Formula; System; Method; Total dipole moment [D]
gaseous TaCl4(OtBu); name: (tert-butoxo)tetrachlorotantalum; ωB97M-V without VV10//ωB97X-D3(BJ); 4.89